DFT results

B2GP-PLYP-D3(BJ)//ωB97X-D3(BJ) run on gas-phase dissociative electron attachment e⁻ + Hf(NHtBu)(OMe)3 → Hf(OMe)3⁻ + NHtBu (remark: not checked against measurements) finished: thermochemical threshold energy at 0 K = 4.01 eV